* Cs3SbO4 (space group Pmmn): r2SCAN meta-GGA mass density 4.75 g/cm3, decomposition energy ΔEd (compound minus competing phases) 7 meV atom⁻¹, cohesive energy 3.70 eV atom⁻¹
* PbHfO₄ (space group P4̄2₁m): r2SCAN+rVV10 calculated smallest valence-to-conduction band separation at the same k-point 1.51 eV
* Li₂SiO₃ (space group C222₁): DFT (PBEsol) calculated smallest valence-to-conduction band separation at the same k-point 5.54 eV
* BaCa4Te5 (space group I4/m): r2SCAN+rVV10 magnetic moment per atom 0.00 μB per atom
* (0001)-oriented Cs₄Bi₅Te₁₀ surface (space group R3̄m): r2SCAN meta-GGA surface formation energy 0.11 J/m^2
* Ni₂TlP₂ (space group I4/mmm): r2SCAN meta-GGA calculated E_gap 0.00 eV
* CaLaRh2Ge2 (space group P4/nmm): r2SCAN meta-GGA atomic volume 21.0 Å3/atom
* K₄BeP₂ (space group R3̄m): r2SCAN+rVV10 mass density 1.71 g/cm3, decomposition energy ΔEd (compound minus competing phases) -66 meV atom⁻¹, cohesive energy 2.61 eV atom⁻¹
* Ca₂AcMg₄Ge₄ (space group Immm): r2SCAN meta-GGA magnetic moment per atom 0.00 μB per atom
* AuCu3-type TbAl₃: r2SCAN meta-GGA formation energy from the elements -0.45 eV atom⁻¹
* (101)-oriented BaAuSn surface (space group Pnma): DFT (PBE) surface formation energy 0.35 J/m^2
* GaSb:Be (N_Be = 10^19.55 cm⁻³, T_growth = 500 °C, anion share = 0.7): r2SCAN (remark: an upper limit) log10 of the number of compensating elementary charges per cm³ 12